Crystal  System  Theory  Remark  Energy of the +1/-1 charge transition level above the valence-band maximum of germanium [eV]  EC − Et (+1/-1, Ge) [eV]  Trap energy ET − EV for the +1/-1 transition, with respect to the a-Al2O3 valence band [eV]  Separation between the amorphous Al2O3 conduction-band edge and the +1/-1 trap level, EC − Et [eV]
H interstitial near the Al2O3–Ge(001) interface  5.8 Å into the amorphous Al2O3 from interface 2, the lower (001) face of Ge against Al2O3, bonded to 1 O at charge +1, bonded to 2 Al at charge -1  HSE06  one site in one model; one charge is only metastable; includes a wider rearrangement of the stack; its depth differs with its charge; this method missed its lab check  1.74  -1.07  4.01  1.43